With OFR2, we obtain for a neutral S vacancy (site 1 of 6) in Ge3Bi2S6 (space group R3m) (33-atom cell, from the pure elements) (remark: doubtful: it includes the strain energy of another functional's geometry) a defect formation enthalpy ΔH_f of 1.82 eV.
Calculations on neutral V_Se in Li₂RaGeSe₄ (space group I4̄2m, #121) (32 atoms per supercell, pure elements as reference) with MS-PBEl (remark: doubtful: it includes the strain energy of another functional's geometry) yield a defect formation enthalpy ΔH_f of 1.92 eV.
With r²SCAN, we obtain for a neutral As-on-Mn antisite in BaMn2As2O (space group P4/mmm) (24-atom cell, from the pure elements) (remark: doubtful: it includes the strain energy of another functional's geometry) a defect formation enthalpy ΔH_f of 3.18 eV.
Calculations on neutral V_Te (next to 1 Cd and 3 Zn) in Cd₄Zn₄S₅Te₃ (space group P3m1, #156) (48 atoms per supercell, pure elements as reference) with DFT-LDA (remark: doubtful: it includes the strain energy of another functional's geometry) yield a defect formation enthalpy ΔH_f of 3.56 eV.
With PET-OMAD-S (machine-learned potential), we obtain for a neutral Ti-on-Pd antisite in TiPdAl (space group P63/mmc) (36-atom cell, from the pure elements) a defect formation enthalpy ΔH_f of 1.63 eV.
Calculations on neutral Se_S (next to 1 Ta and 2 W) in TaW₃S₄Se₄ (space group Pmm2, #25) (24 atoms per supercell, pure elements as reference) with MS0 (remark: doubtful: it includes the strain energy of another functional's geometry) yield a defect formation enthalpy ΔH_f of 0.45 eV.
With BEEF-vdW, we obtain for a neutral Sn vacancy (next to 4 Au and 2 Cu) in Au2Cu3InSn6 (space group Cm) (36-atom cell, from the pure elements) (remark: doubtful: it includes the strain energy of another functional's geometry) a defect formation enthalpy ΔH_f of 0.67 eV.
With PET-OMat-S (machine-learned potential), we obtain for neutral Nᵢ in Mn₄GeS₈ (space group R3̄m, #166) (26 atoms per supercell, pure elements as reference) a defect formation enthalpy ΔH_f of 2.12 eV.
With SCAN+rVV10, we obtain for neutral Seᵢ in ZrSn₃S₇Se (space group P1, #1) (24 atoms per supercell, pure elements as reference) (remark: doubtful: it includes the strain energy of another functional's geometry) a defect formation enthalpy ΔH_f of 1.04 eV.
Calculations on neutral V_Cu in Pd₂CuSn (space group P4/mmm, #123) (32 atoms per supercell, pure elements as reference) with r²SCAN yield a defect formation enthalpy ΔH_f of 0.31 eV.
Calculations on neutral Cd_Sn in CdSnZnO₃ (space group P2₁/m, #11) (24 atoms per supercell, pure elements as reference) with DFT-LDA (remark: doubtful: it includes the strain energy of another functional's geometry) yield a defect formation enthalpy ΔH_f of 1.53 eV.
Calculations on neutral Sbᵢ in Sr₂Ag₄SbAs₃ (space group P4̄m2, #115) (30 atoms per supercell, pure elements as reference) with OFR2 (remark: doubtful: it includes the strain energy of another functional's geometry) yield a defect formation enthalpy ΔH_f of 1.55 eV.
With HSE, we obtain for neutral V_Ti in ZrTiPd (space group P4/mmm, #123) (54 atoms per supercell, pure elements as reference) (remark: doubtful: it includes the strain energy of another functional's geometry) a defect formation enthalpy ΔH_f of 2.88 eV.
With r2SCAN+rVV10, we obtain for a neutral S vacancy (site 5 of 6) in Cd2Zn5S6Se (space group R3m) (42-atom cell, from the pure elements) a defect formation enthalpy ΔH_f of 3.69 eV.
Calculations on neutral V_Au (10-fold site) in Au₄In₂Sb (space group P2₁/m, #11) (28 atoms per supercell, pure elements as reference) with SevenNet-l3i5 (machine-learned potential) yield a defect formation enthalpy ΔH_f of 0.44 eV.
Calculations on neutral In_Ag in SrAgIn₂ (space group Cmcm, #63) (32 atoms per supercell, pure elements as reference) with HSE (remark: doubtful: it includes the strain energy of another functional's geometry) yield a defect formation enthalpy ΔH_f of 0.05 eV.
Calculations on neutral Ti_In in Ti₄ZnInO₂ (space group P6̄m2, #187) (32 atoms per supercell, pure elements as reference) with GGA-PBEsol yield a defect formation enthalpy ΔH_f of -0.34 eV.
With HSE, we obtain for neutral Heᵢ in Y₈PTe₄Se₃ (space group R3̄m, #166) (32 atoms per supercell, pure elements as reference) (remark: doubtful: it includes the strain energy of another functional's geometry) a defect formation enthalpy ΔH_f of 1.67 eV.
Calculations on neutral V_Mg (9-fold site) in BaMg₅Ga₂ (space group Immm, #71) (32 atoms per supercell, pure elements as reference) with DFT-LDA (remark: doubtful: it includes the strain energy of another functional's geometry) yield a defect formation enthalpy ΔH_f of 1.39 eV.
With r2SCAN+D3(BJ), we obtain for neutral Nbᵢ in Nb₃SnS₆ (space group P6₃22, #182) (40 atoms per supercell, pure elements as reference) a defect formation enthalpy ΔH_f of 0.75 eV.
Calculations on a neutral Si vacancy (next to 3 Ge and 1 Si) in Si2GeSn (space group P-3m1) (32-atom cell, from the pure elements) with TPSS (remark: doubtful: it includes the strain energy of another functional's geometry) yield a defect formation enthalpy ΔH_f of 2.17 eV.
With GGA-PBEsol, we obtain for neutral V_Ba in BaAu₂GaSi (space group P4/nmm, #129) (30 atoms per supercell, pure elements as reference) a defect formation enthalpy ΔH_f of 3.58 eV.
Calculations on neutral Ag_Pt in CaPt₄Ag (space group F4̄3m, #216) (24 atoms per supercell, pure elements as reference) with HSE (remark: doubtful: it includes the strain energy of another functional's geometry) yield a defect formation enthalpy ΔH_f of 0.95 eV.
Calculations on neutral Hᵢ in LaCoC (space group P4₂/mmc, #131) (24 atoms per supercell, pure elements as reference) with BEEF-vdW (remark: doubtful: it includes the strain energy of another functional's geometry) yield a defect formation enthalpy ΔH_f of -0.27 eV.